Task: estimate the DFT-PBE result for monoclinic Mg4Bi2BrCl in #10 (remark: doubtful: the cells may differ in a second way, such as a distortion that only some of them made, so their differences needn't come from the stated change).
Answer: mean distance from the Bi site to its 6 nearest neighbours 2.940 Å

Q: What does DFT-r2SCAN give for monoclinic Sn2Bi2Se5 in #8?
A: The mean distance from the Bi site to its 6 nearest neighbours is 2.974 Å.

Q: What does DFT-PBEsol give for monoclinic bismuth telluride in #15?
A: The mean distance from the Bi site to its 6 nearest neighbours is 3.202 Å.

Task: estimate the rev-vdW-DF2 result for monoclinic Bi4Se3Te3 in #12.
Answer: mean distance from the Bi site to its 6 nearest neighbours 3.083 Å

Task: estimate the DFT-PBE result for TaBiS5 in Pm.
Answer: mean distance from the Bi site to its 6 nearest neighbours 3.192 Å

Q: What does PBE+D3(BJ) give for monoclinic Bi7Br3 in #12?
A: The mean distance from the Bi site to its 6 nearest neighbours is 3.224 Å.

Q: What does DFT-PBEsol give for monoclinic BiNbSb2O10 in #6?
A: The mean distance from the Bi site to its 6 nearest neighbours is 2.100 Å.

Q: What does DFT-PBEsol give for monoclinic Ge2Bi2SeTe4 in #8?
A: The mean distance from the Bi site to its 6 nearest neighbours is 3.060 Å.

Q: What does rev-vdW-DF2 give for monoclinic BiGaSe2Te in #8?
A: The mean distance from the Bi site to its 6 nearest neighbours is 3.021 Å.

Q: What does DFT-PBEsol give for Ge3Bi2Se3Te3 in C2/m?
A: The mean distance from the Bi site to its 6 nearest neighbours is 2.976 Å.

Task: estimate the DFT-r2SCAN result for YBiSc8Ga2N12 in C2/m.
Answer: mean distance from the Bi site to its 6 nearest neighbours 2.358 Å

Task: estimate the DFT-PBE result for monoclinic Ge2Bi2Te5 in #8.
Answer: mean distance from the Bi site to its 6 nearest neighbours 3.161 Å

Q: What does DFT-PBE give for monoclinic BaSrBi4O12 in #10?
A: The mean distance from the Bi site to its 6 nearest neighbours is 2.148 Å.

Task: estimate the DFT-PBEsol result for monoclinic Ge2Bi2Se2Te3 in #8.
Answer: mean distance from the Bi site to its 6 nearest neighbours 3.035 Å

Q: What does DFT-PBEsol give for monoclinic InBiOF5 in #12?
A: The mean distance from the Bi site to its 6 nearest neighbours is 2.169 Å.

Task: estimate the PBE+D3(BJ) result for monoclinic Bi2Sb2SeTe5 in #8.
Answer: mean distance from the Bi site to its 6 nearest neighbours 3.114 Å